DFT results

| compound | symmetry | case | functional | remark | result |
|---|---|---|---|---|---|
| clean GaP(001)-2×4 with mixed dimers | - | neutral C atom on P's site, 2.36 nm² cell | r2SCAN+rVV10 | this method missed its lab check | segregation energy from the seventh atomic layer to the third atomic layer (negative if favourable) 0.02 eV; segregation energy from the seventh atomic layer to the fifth atomic layer (negative if favourable) -0.08 eV |
| dissociation of adsorbed AlH2(N(CH3)2) into adsorbed AlH(N(CH3)2) and an adsorbed H atom on the Al/Ni-terminated (110) surface of NiAl | - | - | RPBE//rev-vdW-DF2 | this method puts whole depositions too far uphill | reaction energy (each species adsorbed separately) -0.06 eV |
| isolated Mg atom on substrate-free 1H-TaS2 single layer with a through-thickness S divacancy, one S atom missing from each face at the same lateral site | - | at the saddle point for penetration through the sheet | rev-vdW-DF2 | - | distance from the sheet's mid-plane 0.74 Å; Bader charge of Mg 1.39 e; Hirshfeld moment of Mg 0.00 μB; net spin moment 0 μB; shortest Mg-S distance 2.50 Å; shortest Mg-Ta distance 2.99 Å |
| amorphous InGaO_x (In/Ga = 3/1) | - | In atom (neighbours O at 2.11, 2.13, 2.14, 2.18, 2.22 and 2.28 Å; nearest metal In at 3.16 Å; 2.71 Å from the defect) at interstitial H (charge +1; as a hydroxyl; nearest metals In at 2.4 Å, Ga at 2.7 Å, In at 2.7 Å, In at 2.8 Å and In at 2.9 Å) | r²SCAN | such values missed their lab check, which had only other elements; a learned potential made the glass | quadrupole coupling C_Q of ¹¹⁵In 185 MHz; field-gradient asymmetry η 0.69 |
| β-Ga2O3 | C2/m | Zn on Ga's site, in its lowest form at each charge | HSEsol | the supercell may bias an open shell's anisotropy; not checked against measurements | slope of the formation energy with tensile biaxial strain in the (001) plane (charge +1, Fermi level at the valence band top) -177 meV/%; slope of the formation energy with tensile strain under uniaxial stress along [100] (charge +1, Fermi level at the valence band top) -99 meV/% |
| α-cristobalite SiO2(101) surface with 4.9 single silanol groups per nm² | - | gain peak (mostly the antisymmetric N-H stretch of NH2 bonded to Hf and N) in the infrared difference spectrum (after less before, reacting groups only, field normal to the surface, 20 cm-1 line width) of the step O-HfCl3* + N2H4 → O-HfCl2(NHNH2)* + HCl (earlier: HfCl4 binds at O-H and loses Cl as HCl), cell covering 1.6 square nanometres | r2SCAN+rVV10 | such values missed their lab check in r2SCAN+rVV10; the product may have lower forms | harmonic wavenumber 3525 cm-1 |
| gaseous GeH2Cl2 | - | - | PBE0-D3(BJ) | - | dipole moment 2.02 D; HOMO energy -9.02 eV; calculated HOMO-LUMO gap 7.95 eV; zero-point energy 49.0 kJ/mol; standard entropy at 298 K 301 J/(mol K); harmonic wavenumber of the strongest infrared band 776 cm-1 |
| isolated Li atom on substrate-free 1H-MoTe2 single layer with a through-thickness Te divacancy, one Te atom missing from each face at the same lateral site | - | - | RPBE on r2SCAN+rVV10 geometries | the same calculation in r2SCAN+rVV10 missed its lab check | binding energy (at its deepest site, against the free atom, positive if bound) 1.93 eV; energy relative to the free atom (at the transition state for passing through) -0.39 eV; energy relative to an adatom on the pristine sheet (at its deepest site) -0.91 eV; energy relative to an adatom on the pristine sheet (at the transition state for passing through) 0.64 eV |
| model ruthenium native oxide, disordered RuO2 on Ru(0001), OH density 3.8 per nm² | - | reaction OH* + BuPO3H2 → O2P(OH)Bu* + H2O (BuPO3H2 = butylphosphonic acid), cell footprint 1.57 nm² | rev-vdW-DF2//r2SCAN+rVV10 | not checked against measurements; its electronic state is in doubt; one patch of a glass that a learned potential made; the path is probably at a poor site | reaction energy (from the separated reactants to the adsorbed products) -1.62 eV; reaction energy (from the separated reactants to the separated products) -0.53 eV; desorption energy of the gaseous product 1.09 eV |
| amorphous InGaZnO_x (In/Ga/Zn molar ratio 2/3/1) | - | Ga atom (bonded to 4 O at 1.82 to 1.91 Å), defect-free quenched configuration #2 | r²SCAN | such values missed their lab check; a learned potential made the glass | quadrupole coupling C_Q of ⁷¹Ga -18.6 MHz; field-gradient asymmetry η 0.21 |
| Si-terminated PtSi(011) slab (axes b < a < c) carrying adsorbed BO | - | - | optB88-vdW//rev-vdW-DF2 | the same calculation in rev-vdW-DF2 missed its lab check | formation energy (against BH3(g), H2O(g) and H2(g)) -1.73 eV |
| aluminum arsenide | - | As-site Te (Te(As)), each chemical potential set to the energy per atom of the pure element | r2SCAN with HSE06 band edges | not checked against measurements | formation energy with Fermi level in mid gap 0.44 eV; most stable charge with Fermi level in mid gap 1 e |
| Si dangling bond (backed by two Ge and one Si) with added S near the interface of HfO2/SiO2 on Si0.75Ge0.25(001) strained to Si | - | interface 4: lower (001) face of Si0.75Ge0.25 abutting SiO2, 0.6 Å into Si0.75Ge0.25 | HSE06 | one site in one model; one charge is only metastable; a lower structure may be missing; the passivant also bonds to other atoms; this method missed its lab check | transition level above valence band of Si0.75Ge0.25 (+1/-1) -0.13 eV; transition level above valence band of Si0.75Ge0.25 (0/-1) -0.50 eV |
| clean β-Si3N4(0001) slab | - | surface N atom (bonded to 3 Si; 1.7 Å below the surface's top heavy atom; N-Si 1.70 to 1.75 Å; one of 9 alike) | PBEsol ΔSCF on r2SCAN+rVV10 geometries | its lab check passed, but had no case like this; the surface is metastable, as it has a lower form | core-level N 1s binding energy (from the vacuum level, calibrated to one measured line) 403.13 eV |
| indium gallium zinc oxide | No. 160 | O-site F (F(O)), direction-averaged, ordered crystal model, O site in a 1 Ga/3 Zn coordination shell, defect charge q = +1, phonon-electron scattering omitted | r2SCAN + T-matrix and Boltzmann transport | this method missed its lab check on dopants that give free carriers; the defect's scattering is probably a little low; the real, disordered material conducts heat much less well | lattice thermal conductivity at 300 K (1e17 defects/cm³) 24.8 W/(m K); lattice thermal conductivity at 300 K (1e18 defects/cm³) 24.7 W/(m K); lattice thermal conductivity at 300 K (1e19 defects/cm³) 24.3 W/(m K); lattice thermal conductivity at 300 K (1e20 defects/cm³) 21.5 W/(m K); lattice thermal conductivity at 300 K (1e21 defects/cm³) 14.5 W/(m K) |
| ideal flat RuAl(110) surface in the CsCl-type phase, free of adsorbates | - | surface cell area 101 Å² | PBEsol + Boltzmann transport | the same calculation in r2SCAN missed its lab check on pure metals | diffuseness 1 - p of electron scattering (share of drift momentum lost, 0 if specular) 0.419; added resistivity times thickness per surface of a thick film (averaged over current directions) 4.56 μΩ cm nm; added resistivity times thickness per surface of a thick film (current along [001]) 0.54 μΩ cm nm; added resistivity times thickness per surface of a thick film (current along [1-10]) 8.59 μΩ cm nm; diffuseness 1 - p of electron scattering (share of drift momentum lost, 0 if specular) (before relaxation) 0.421; added resistivity times thickness per surface of a thick film (if it were fully diffuse) 10.87 μΩ cm nm |
| amorphous InGaZnO_x (In/Ga/Zn molar ratio 3/1/2) | - | Ga atom (bonded to 4 O; 3.48 Å from the defect) at an O vacancy holding two H (charge +2; as one H on metal and a hydroxyl; the missing O was bonded to 1 In, 1 Ga and 2 Zn; nearest metals Zn at 1.7 Å, Ga at 2.0 Å, Zn at 2.1 Å, In at 3.0 Å and Ga at 3.4 Å) | r²SCAN | such values missed their lab check; a learned potential made the glass; includes a lasting rearrangement of the glass | quadrupole coupling C_Q of ⁷¹Ga 23.1 MHz; field-gradient asymmetry η 0.31 |
| CaCu5-type LaCu5 | P6/mmm | - | r²SCAN | not checked against measurements; the phonons aren't converged | product ρλ of resistivity and mean free path (constant mean free path, along a) 13.6 ×10⁻¹⁶ Ω m²; product ρλ of resistivity and mean free path (constant mean free path, along c) 6.64 ×10⁻¹⁶ Ω m²; product ρλ of resistivity and mean free path (constant mean free path, averaged over directions) 10.1 ×10⁻¹⁶ Ω m² |
| the reaction Ru(Me-amd)2* → Ru(Me-amd)* + Me-amd* on Ru(0001) | - | Me-amd: N,N'-dimethylacetamidinate | rev-vdW-DF2 | this method puts whole depositions too far uphill | reaction energy (each species adsorbed separately) 0.14 eV |
| O-doped GaN (P63mc, 6.25% of N sites substituted, 2.7×10²¹ cm⁻³) | - | periodic neutral impurities, r2SCAN lattice of the undoped host, spin-orbit coupling neglected | TASK on r2SCAN geometries | not checked against measurements | shift on doping of the lowest level into which the conduction band edge splits -0.478 eV; spectral weight of the lowest level into which the conduction band edge splits 91 %; shift on doping of the second-lowest level into which the conduction band edge splits 1.464 eV; spectral weight of the second-lowest level into which the conduction band edge splits 8 % |
| aqueous-phase F⁻ attack that cleaves the Si–N bond of the SiN_x model cluster Si(NH2)F2-NHSiH3 | - | 3 additional explicit water molecules, 1 M etchant, associative mechanism | PBE0-D3(BJ)/SMD//B3LYP-D4 | this method missed its lab check; the change with temperature is unreliable; ωB97M-V's Si-N barriers are far below those from measured etch rates | log10 of the Eyring rate per bond in s⁻¹ (80 °C, 1 mol/L of etchant) 3.0 |
| gaseous WCl2Br⁺ | - | cation of: bromodichlorotungsten | ωB97M-V//ωB97X-D3(BJ) | a ground state's spin is unsure | ground-state spin multiplicity 3 |
| single Li interstitial in amorphous sp² BN | - | in charge state +1, mean value across supercells | r²SCAN | the glass is a bond-switching model | Bader charge of Li (at the transition state of migration) 0.92 e; net spin moment (at the transition state of migration) 0 μB; distance from Li to its nearest atom (at the transition state of migration) 2.18 Å; strain energy of the glass (at the transition state of migration) -0.66 eV |
| Ruddlesden-Popper-type Ca2TiO4 | - | -2% biaxially strained (001) film, orthorhombic Pbca | HSE06 on r2SCAN+rVV10 geometries | not checked against measurements | calculated band gap 4.2 eV |
| Ti-site Ru in amorphous Ru50Ti50 | - | sample mean, one value per site | PBEsol on r2SCAN geometries | the same calculation in r2SCAN missed its lab check; a learned potential made the glass; only 1 site gave a value; sites were chosen for an easy hop of the host's atom | activation energy of the vacancy hop relative to Ti's own (barrier difference less binding) 0.37 eV |
| ditantalum nitride | No. 162 | one F atom captured by the N monovacancy, energetically preferred site on the nitrogen sublattice, fluorine adjacent to 4 Ta and 2 N | RPBE on rescaled r2SCAN geometries | not checked against measurements; includes the vacancy's move to another kind of site | binding energy of interstitial F to the vacancy (positive if they attract, without zero-point energy) 0.83 eV; binding energy of interstitial F to the vacancy (positive if they attract, with zero-point energy from r2SCAN) 0.83 eV |
| amorphous InZnO_x (In/Zn = 1/1) | - | O atom (bonded to 1 In and 3 Zn; 3.22 Å from the defect) at an O vacancy (charge 0; the missing O was bonded to 1 In and 3 Zn; nearest metals Zn at 1.5 Å, Zn at 1.7 Å, Zn at 1.7 Å, Zn at 2.7 Å and In at 3.0 Å) | HSE06 on r2SCAN geometries | such values missed their lab check; a learned potential made the glass; it may ionize in a larger cell; includes a lasting rearrangement of the glass | quadrupole coupling C_Q of ¹⁷O -1.74 MHz |
| gas-phase ion-pair formation e⁻ + TaCl5(NCMe) → TaCl4(NCMe)⁺ + Cl⁻ + e⁻ | - | NCMe: acetonitrile | PBE0-D3(BJ)//ωB97X-D3(BJ) | not checked against measurements | thermochemical threshold energy at 0 K 6.47 eV |
| gas-phase dissociative ionization e⁻ + GeCp(OH) → Ge(OH)⁺ + Cp + 2 e⁻ | - | - | PBE0-D3(BJ)//ωB97X-D3(BJ) | not checked against measurements | thermochemical threshold energy at 0 K 9.73 eV |
| amorphous Al2O3 on amorphous In3GaZn2O8 | - | Zn atom (bonded to 4 O at 1.92 to 2.02 Å; 2.5 Å from the defect's centre; 0.4 Å into the amorphous In3GaZn2O8 from the interface) at an O vacancy with added NH (charge +3; spin moment 1 μB; 1.0 Å into the amorphous In3GaZn2O8 from the interface) in a stack | HSE06 ΔSCF | atoms' shifts narrowly missed their lab check; one small model of the interface; the mean of any spin-split line; includes a wider rearrangement of the stack; atoms move off their sites | core-level Zn 2p binding-energy shift (relative to the same atom without the defect) 1.03 eV |
| gas-phase dissociative electron attachment e⁻ + YCl2(OiPr) → YCl2⁻ + OiPr | - | - | B2GP-PLYP-D3(BJ)//ωB97X-D3(BJ) | not checked against measurements | thermochemical threshold energy at 0 K 3.62 eV |
| MgO | Fm-3m | Ge on Mg's site | HSE06 | a further charge may be stable | highest stable charge 2 e; lowest stable charge 0.00 e |